Simulation summary

compound  case  functional  remark  result
amorphous oxide with a metal composition of In:Ga:Zn = 1:1:4  Zn atom (bonded to 5 O at 1.92 to 2.38 Å), melt-quench model no. 2, without defects  r²SCAN  such values missed their lab check; a learned potential made the glass  QCC C_Q for Zn-67 -15.9 MHz; quadrupolar asymmetry parameter ηQ 0.88
amorphous ternary oxide containing indium and zinc in a mole ratio of 1 to 3  Zn atom (bonded to 5 O; 2.34 Å from the defect) at interstitial H (charge +1; as a hydroxyl; nearest metals Zn at 2.3 Å, Zn at 2.3 Å, Zn at 2.5 Å, Zn at 2.5 Å and In at 2.6 Å)  LAK on r²SCAN geometries  such values missed their lab check; a learned potential made the glass; the sign means little, as η is near 1  QCC C_Q for Zn-67 -19.0 MHz
a-InGaZnO4 (cooling rate 270 K/ps)  Zn atom (bonded to 4 O at 1.92 to 2.04 Å), melt-quench model no. 6, without defects  HSE06 on r²SCAN geometries  such values missed their lab check; a learned potential made the glass  QCC C_Q for Zn-67 29.7 MHz
amorphous oxide with a metal composition of In:Ga:Zn = 1:1:2  Zn atom (bonded to 4 O; 3.56 Å from the defect) at an O vacancy (charge +2; the missing O was bonded to 1 In, 1 Ga and 2 Zn; nearest metals Zn at 1.7 Å, In at 2.3 Å, Ga at 2.5 Å, Zn at 3.1 Å and Zn at 3.3 Å)  LAK on r²SCAN geometries  such values missed their lab check; a learned potential made the glass; includes a lasting rearrangement of the glass  QCC C_Q for Zn-67 18.4 MHz